When a sheet of WMo3SeTe7 (+1.5% biaxial strain in its plane) is calculated with GGA-PBE, the density of states within about 0.2 eV of the Fermi energy is 0.256 states/eV per atom.
We ran LDA on tetragonal MoAl2 in No. 123 and found that its density of states within about 0.2 eV of the Fermi energy is 0.507 states/eV per atom and its mean Fermi speed is 4.190 10⁵ m/s.
We ran GGA-PBE on orthorhombic PdNiSi2 in No. 31 and found that its density of states within about 0.2 eV of the Fermi energy is 0.267 states/eV per atom.
When monoclinic ordered PdGe0.25Si0.75 in No. 6 (+1.2% biaxial strain in the (001) plane) is calculated with LAK, the density of states within about 0.2 eV of the Fermi energy is 0.220 states/eV per atom.
When BaNiS2 in P4/nmm (-2% uniaxial strain along [110]) is calculated with vdW-DF2 (remark: doubtful), the density of states within about 0.2 eV of the Fermi energy is 0.611 states/eV per atom.
When tetragonal KFe2As2 in No. 139 is calculated with GGA-PBE, the density of states within about 0.2 eV of the Fermi energy is 0.765 states/eV per atom, the spin polarization ratio near the Fermi energy is -64.69 % and the maximum site-projected spin moment is 1.105 μ_B.
We ran r²SCAN on Sn2GeC in P-4m2 (-2% biaxial strain in the (001) plane) and found that its density of states within about 0.2 eV of the Fermi energy is 0.132 states/eV per atom, its E_strained − E_unstrained is 8.130 meV atom⁻¹ and its mean in-plane stress σ_∥ (positive = tensile) is -2.797 GPa.
We ran rev-vdW-DF2 on cubic Sc3Zn in No. 221 and found that its density of states within about 0.2 eV of the Fermi energy is 1.408 states/eV per atom and its mean Fermi speed is 1.753 10⁵ m/s.
We ran TPSS on C49 TiSi2 (+1.5% biaxial strain in the (001) plane, other dimensions held) (remark: doubtful: the average over energy may be far from the value at the Fermi level itself, and can even change the other way) and found that its density of states within about 0.2 eV of the Fermi energy is 0.271 states/eV per atom.
We ran GGA-PBE on PtSn4 in Ccce (+3% uniaxial strain along [001]) and found that its density of states within about 0.2 eV of the Fermi energy is 0.317 states/eV per atom.
We ran GGA-PBE on rhombohedral HfCrNO in No. 160 and found that its density of states within about 0.2 eV of the Fermi energy is 0.421 states/eV per atom, its mean Fermi speed is 2.539 10⁵ m/s, its spin polarization ratio near the Fermi energy is -87.55 % and its maximum site-projected spin moment is 1.238 μ_B.
We ran GGA-PBEsol on hexagonal TiZn in No. 187 and found that its density of states within about 0.2 eV of the Fermi energy is 0.621 states/eV per atom, its mean Fermi speed is 3.611 10⁵ m/s and its energy relative to the CsCl-type phase is 174.7 meV atom⁻¹.
When hexagonal LiCaGa in No. 187 (-1.6% biaxial strain in the (0001) plane) is calculated with LDA (remark: doubtful), the density of states within about 0.2 eV of the Fermi energy is 0.894 states/eV per atom.
We ran rev-vdW-DF2 on trigonal Ge2InScTe5 in No. 156 and found that its density of states within about 0.2 eV of the Fermi energy is 0.427 states/eV per atom.
When hexagonal TaMoC2 in No. 187 (on the lattice of TaNbC2) is calculated with GGA-PBE, the density of states within about 0.2 eV of the Fermi energy is 0.481 states/eV per atom and the mean Fermi speed is 5.320 10⁵ m/s.
We ran GGA-PBE on tetragonal Mn2FeNi in No. 123 (remark: doubtful) and found that its density of states within about 0.2 eV of the Fermi energy is 1.473 states/eV per atom and its mean Fermi speed is 2.531 10⁵ m/s.
When orthorhombic Sn2BiBr in No. 38 (at 1.5 GPa) is calculated with LDA (remark: doubtful: it relaxed to a cell whose proportions differ from the given one's by over 8%), the density of states within about 0.2 eV of the Fermi energy is 0.413 states/eV per atom and the mean Fermi speed is 7.555 10⁵ m/s.
When cubic In4As3N in No. 215 is calculated with LAK (remark: doubtful), the density of states within about 0.2 eV of the Fermi energy is 0.031 states/eV per atom.
When rhombohedral HgAlO2 in No. 166 is calculated with rSCAN, the density of states within about 0.2 eV of the Fermi energy is 0.345 states/eV per atom and the mean Fermi speed is 3.772 10⁵ m/s.
When hexagonal ordered Ti0.5Zr0.5N in No. 187 is calculated with GGA-PBE, the density of states within about 0.2 eV of the Fermi energy is 0.264 states/eV per atom and the mean Fermi speed is 5.374 10⁵ m/s.
We ran GGA-PBE on hexagonal Ti4CdSnC2 in No. 187 (+2.4% biaxial strain in the (0001) plane, other dimensions held) and found that its density of states within about 0.2 eV of the Fermi energy is 0.424 states/eV per atom.
When orthorhombic NbNi3 in No. 59 (+1.2% biaxial strain in the (010) plane) is calculated with LDA (VWN), the density of states within about 0.2 eV of the Fermi energy is 0.651 states/eV per atom.
When orthorhombic SrTiNi2Zn in No. 38 (+2% biaxial strain in the (001) plane) is calculated with GGA-PBEsol, the density of states within about 0.2 eV of the Fermi energy is 0.900 states/eV per atom, the E_strained − E_unstrained is 2.635 meV atom⁻¹ and the mean in-plane stress σ_∥ (positive = tensile) is 1.220 GPa.
When hexagonal Cd2Ag3In3 in No. 187 is calculated with GGA-PBEsol, the density of states within about 0.2 eV of the Fermi energy is 0.312 states/eV per atom.